DFT results

GGA-PBEsol gives the (11-20) surface of CsScGeBr6 (space group P312) (7.0 Å film) a surface energy γ of 0.1 J/m². r²SCAN predicts that the (100) face of tetragonal Co3MoNi4 (space group I4/mmm, #139) (5.2 Å film) has a near-Fermi-level density of states (DOS, window half-width ≈ 0.2 eV) of 0.929 states/eV per atom, a spin polarisation near the Fermi level of -28.62 % and a maximum spin magnetic moment on a single atom of 2.158 μB. HSE12s predicts that a neutral Ga self-interstitial in monoclinic Ga5InMg6 (space group C2/m, #12) (24-atom cell) has a near-Fermi-level density of states (DOS, window half-width ≈ 0.4 eV) of 0.316 states/eV per atom. GGA-PBEsol predicts that tetragonal VW2 (space group I4/mmm, #139) has a V/N of 15 Å³ per atom. HSE predicts that InTaOBr4 (space group C2) has a calculated E_g^dir of 1.909 eV and a hole effective mass (harmonic mean over directions) of 0.491 mₑ. MACE-MPA-0 (machine-learned potential) gives monoclinic HfO4V (space group P2/c, #13) a lowest zone-centre optic mode frequency (negative when imaginary) of 70.99 cm⁻¹. r²SCAN predicts that Ag substituting for Hg in HgGeF6 (space group R-3) (1 in 4) has a ΔE_sub of 1.4 eV. r²SCAN gives the (11-20) surface of La3N2S (space group P-3m1) (3.8 Å film) a near-Fermi-level density of states (DOS, window half-width ≈ 0.2 eV) of 0.626 states/eV per atom. r²SCAN gives tetragonal Al2CeZn2 (space group I4/mmm, #139) a near-Fermi-level density of states (DOS, window half-width ≈ 0.2 eV) of 0.440 states/eV per atom, a spin polarisation near the Fermi level of 34.06 % and a maximum spin magnetic moment on a single atom of 0.945 μB. r²SCAN+D3(BJ) gives Hg-site Cu in monoclinic HgO (space group C2/c, #15) (1 in 18) a total spin magnetic moment of the cell of 1 μB and a maximum spin magnetic moment on a single atom of 0.622 μB. PET-OMAD-S (machine-learned potential) predicts that monoclinic Ba3Hg2P4 (space group C2/m, #12) has a G_VRH of 26.06 GPa, an aggregate Young's modulus Y (VRH) of 65.86 GPa, a frequency of the highest optical mode at Γ in the computed cell of 408.4 cm⁻¹, a ν_VRH of 0.264, a polycrystalline longitudinal sound velocity of 3.539 km/s and a transverse acoustic velocity v_T in polycrystalline form of 2.005 km/s. LDA gives the (11-20) face of trigonal AsBeHSr (space group P3m1, #156) (7.9 Å film) a calculated band gap E_g of 1.2 eV. r²SCAN gives the (11-20) face of trigonal BaSiSnSrZn2 (space group P3m1, #156) (8.9 Å film) a calculated E_g^dir of 0.432 eV. r²SCAN+rVV10 predicts that a neutral Fe vacancy in orthorhombic Cl4Fe (space group Cmmm, #65) (40-atom cell) has a total spin magnetic moment of the cell of 8.001 μB and a maximum spin magnetic moment on a single atom of 3.425 μB. GGA-PBEsol predicts that the (110) surface of V2FeNiSn2 (space group I-42d) (6.1 Å film) (remark: doubtful) has a maximum spin magnetic moment on a single atom of 1.328 μB. r²SCAN+SOC gives tetragonal GeNiPd (space group P4/nmm, #129) a near-Fermi-level density of states (DOS, window half-width ≈ 0.4 eV) of 0.209 states/eV per atom. OFR2 predicts that trigonal Ir2Pt (space group P-3m1, #164) has a near-Fermi-level density of states (DOS, window half-width ≈ 0.2 eV) of 1.178 states/eV per atom and an average Fermi velocity of 4.830 10⁵ m/s. r²SCAN+SOC gives orthorhombic N3NbZr3 (space group Cmcm, #63) a V/N of 13 Å³ per atom. PBEsol+DMFT predicts that cubic Ba2FeNbO6 (space group Fm-3m, #225) (remark: not the ground state) has a maximum dynamically screened moment of a d shell in the paramagnetic state of 4.703 μB and a max. instantaneous d moment of 4.730 μB. MACE-MPA-0 (machine-learned potential) predicts that a neutral Pt vacancy in tetragonal La4Pt (space group I4/m, #87) (25-atom cell, Pt-rich) has an E_form of 2.6 eV. r²SCAN predicts that tetragonal C5Hf2NbTa2 (space group I4/mmm, #139) has a lattice parameter a of 3.206 Å, a unit-cell edge length c of 22.62 Å, a D_calc of 12.45 g cm⁻³, a mean nearest-neighbour (NN) spacing of 2.243 Å and a minimum distance between any two atoms of 2.226 Å. r²SCAN+D3(BJ) gives K2RuOsO2Cl8 (space group P-1) a V/N of 22 Å³ per atom. TM gives the (11-20) surface of Mg2InN (space group R-3m) (8.0 Å film) (remark: doubtful) a near-Fermi-level density of states (DOS, window half-width ≈ 0.2 eV) of 0.206 states/eV per atom. v2-sregTM predicts that the (10-10) surface of HgBi2 (space group P-3m1) (7.8 Å film) (remark: doubtful) has a near-Fermi-level density of states (DOS, window half-width ≈ 0.2 eV) of 0.501 states/eV per atom. r²SCAN+rVV10 gives a neutral Ti vacancy in hexagonal Al3Ir2NiTi3 (space group P-62m, #189) (27-atom cell, from the pure elements) an E_form of 3.6 eV. GAM gives orthorhombic AlGa2Sc12Zn (space group Imm2, #44) (remark: doubtful: it includes the strain energy of another functional's geometry) a ΔH_f of -0.2 eV/atom. GGA-PBEsol gives tetragonal InSr4Zn (space group P4/mmm, #123) a V/N of 37 Å³ per atom. HISS gives the (010) surface of GaAlS3 (space group Pnma) (7.1 Å film) a calculated E_g^dir of 4.348 eV. r²SCAN+SOC gives the (110) face of monoclinic Nb6Ti2Zr (space group C2/m, #12) (8.3 Å film) a work function φ of 3.7 eV. r²SCAN predicts that the (001) face of tetragonal GeHfTi (space group I4/mmm, #139) (7.4 Å film) has a mean nearest-neighbour (NN) spacing of 2.697 Å, a distance between the top and bottom atomic planes of the slab of 4.890 Å and a minimum distance between any two atoms of 2.673 Å. LDA predicts that Te-site Se (site 4 of 4) in orthorhombic HfSnTe4 (space group Cmc2_1, #36) (1 in 24) (remark: doubtful: it includes the strain energy of another functional's geometry) has a ΔE_sub of -0.4 eV. HSE predicts that a two-dimensional crystal of Ga2STe has a calculated largest gap near E_F of 1.756 eV and a calculated HOMO-LUMO energy gap ΔE_HL of 1.756 eV.